Computed values

Q: What does PW91 give for Li2Pd [No. 160]?
A: The formation energy per atom is -0.31 eV atom⁻¹.

Q: What does PET-OMat-S (machine-learned potential) give for Cd3Pd [No. 221]?
A: The formation energy per atom is -0.22 eV atom⁻¹.

Task: estimate the LDA result for ordered SnMoS0.5Se3.5 [No. 156] (remark: doubtful: it includes the strain energy of another functional's geometry).
Answer: formation energy per atom -0.31 eV atom⁻¹

Q: What does GGA-PBE give for Co8La3P8Pr [No. 123]?
A: The formation energy per atom is -1.01 eV atom⁻¹.

Task: estimate the LDA result for Ge2Sn2S3Se [Cm].
Answer: formation energy per atom -0.45 eV atom⁻¹

Task: estimate the LDA result for HfPt3Te8 [No. 12] (remark: doubtful: it includes the strain energy of another functional's geometry).
Answer: formation energy per atom -0.40 eV atom⁻¹

Q: What does LAK give for As2Ga3Sb [No. 8] (remark: doubtful: it includes the strain energy of another functional's geometry)?
A: The formation energy per atom is -0.37 eV atom⁻¹.

Q: What does GGA-PBE give for Ta2TiVB4 [P2/m] (remark: doubtful: it includes the strain energy of another functional's geometry)?
A: The formation energy per atom is -0.52 eV atom⁻¹.